Crystal & Symmetry & System & Method & Remark & Defect formation energy [eV] \\
\hline
In$_{5}$SnSb$_{3}$Te & P1, No. 1 & neutral Sb-on-In antisite (site 4 of 5), 30 atoms per supercell, pure elements as reference & DFT-HSE06 & doubtful: it includes the strain energy of another functional's geometry & 1.29 \\
Sc2GeSe4 & R3m & neutral Ge-on-Se antisite (site 2 of 4), 28-atom cell, from the pure elements & optB88-vdW & doubtful: it includes the strain energy of another functional's geometry & 3.82 \\